Crystal  Space group  System  Theory  Remark  Result  observed
ordered YAl1.5In1.5N4  Cmm2  -  PBE  -  volume 14.3 Å³ per atom  -
NbRu2Al  Fm-3m  -  PBEsol  doubtful: it includes the strain energy of another functional's geometry  formation energy -0.63 eV per atom  -
NiPdSi2(100) surface  Pmn21  d_slab = 10.1 Å  r²SCAN+rVV10  -  work function 4.82 eV  -
Ta6In5  P63/mmc  Ag substituting for In (next to 9 Ta), 1 in 20  PBE  -  density of states within about 0.4 eV of the Fermi level 0.552 states/eV per atom  -
Ga5AlAs4Sb2  P1  Ge substituting for Ga (site 3 of 5), 1 in 10  PBEsol  -  calculated gap between filled and empty levels 0.000 eV  -
copper chromium disulfide (CuCrS2)  R3m  -  PBEsol  -  lattice constant a 3.462 Å; lattice constant c 18.12 Å; density 4.757 g/cm³; mean distance to the nearest neighbour 2.259 Å; shortest distance between two atoms 2.179 Å  a = 3.483, c = 18.72 Å (rhombohedral)
rutile molybdenum(IV) oxide(100) surface  -  d_slab = 7.0 Å  optB88-vdW  doubtful: it includes the strain energy of another functional's geometry  surface energy 1.61 J/m²  -
ordered Hf0.5Zr0.5Se2  P21/m  -  PBE+D3(BJ)  -  lattice constant a 8.840 Å; lattice constant b 3.734 Å; lattice constant c 8.851 Å; β of the conventional cell 93.58 °  -
Li4Mn3FeAs4O16  Pm  -  PBE+U  not the ground state  magnetic moment 0.68 μB per atom  -
MgCdSn2O6  R3  neutral Cd-on-Sn antisite (site 2 of 2), 40-atom cell, from the pure elements  PBE+D3  doubtful: it includes the strain energy of another functional's geometry  formation energy 4.74 eV  -
molybdenum monoarsenide (MoAs)  P63/mmc  point defect As_i⁰, Mo-rich limit, 32-atom supercell  PBE  doubtful: it includes the strain energy of another functional's geometry  formation energy 7.29 eV  -
GeMg2O6Ti  R3  -  PBEsol  -  calculated band gap 3.07 eV  -
cubic perovskite caesium lead bromide  -  -  MACE-MPA-0 (machine-learned potential)  -  formation energy -1.46 eV per atom  -
CGePbSi(11-20) surface  P3m1  d_slab = 5.7 Å  PBEsol  -  surface energy 0.93 J/m²  -
trimagnesium diphosphide (Mg3P2)  Pn-3m  (111) surface plane, d_slab = 3.5 Å  HSE06@PBE  -  calculated smallest direct gap 2.057 eV  bulk Mg3P2 (Ia-3): band gap 1.6 eV (approximate value)
AlGaO3  R-3c  -  MACE-MPA-0 (machine-learned potential)  -  formation energy -2.49 eV per atom  -